Simulation summary

Crystal; Space group; Case; Theory; Remark; Lowest formation energy of an A_B + B_A antisite defect pair [eV]
tetragonal SrCdAl3; #107; elements: metals; r2SCAN; -; 0.05
NiAs-type iron monoantimonide; -; -; r2SCAN; another defect is cheaper; 3.43
Sc5Cu2Sb; I4/mcm; -; r2SCAN; -; 0.92
YTaN3; P21/c; -; r2SCAN; -; 2.69
tetragonal HfFe4Ge2; #136; -; r2SCAN; -; 0.98
Ag2CuAsO4; P1; -; r2SCAN; -; 0.58
Zn2SiSe4; I-42m; -; r²SCAN+rVV10; -; 1.53
LiCaAs; Pnma; -; r2SCAN; -; 1.28
tetragonal YMnSi; #129; -; r2SCAN; -; 2.83
monoclinic Fe3Ir8; #12; elements: metals; r2SCAN; -; 0.02
Ba3PdBi2; Pnma; -; r²SCAN+rVV10; another defect is cheaper; 1.92
trigonal ordered CdTe0.8Se0.2; #156; -; r2SCAN; -; 3.63
tetragonal CuZn2AlS4; #121; -; r2SCAN; -; 0.32
cubic GeAs4Se8; #216; -; r²SCAN+rVV10; -; 0.86
AgCd2AlS4; I-42m; -; r²SCAN+rVV10; -; 0.38
Fe4CoB2P; I4/mcm; -; r2SCAN; -; -0.30
monoclinic Lu2Mn2Si2C; #12; -; r2SCAN; -; 2.03
tetragonal MnFeGa2; #123; -; r2SCAN; -; 0.19
HfTi3Si2; Fmm2; -; r2SCAN; -; -0.02
triclinic Ag2CdSnSe3S; #1; elements: metals; r2SCAN; -; 0.22
ScGa3N4; Cm; -; r2SCAN; -; -0.42
tetragonal In2TeSe4; #87; elements: metals; r2SCAN; -; 2.04
tetragonal Hg4BeSe5; #82; -; HSE06; -; 0.38
rhombohedral Sb3AsTe3; #166; -; r²SCAN+rVV10; -; -0.01
orthorhombic Ca2CdSb2; #62; -; r²SCAN+rVV10; -; 1.57
tetragonal Mn5B3; #140; -; r2SCAN; -; 3.76
cubic gallium arsenide; -; -; r²SCAN+rVV10; -; 2.66
orthorhombic magnesium antimonate (MgSb2O6); #60; elements: metals; r2SCAN; -; 0.69
cubic PtZnBi; #216; -; r2SCAN; -; 0.75
rhombohedral Lu3Fe7Co2; #166; -; r2SCAN; -; -0.29
RbZn4P3; P4/mmm; -; r2SCAN; another defect is cheaper; 3.37
hexagonal Nb3VTe8; #187; -; r²SCAN+rVV10; -; -0.07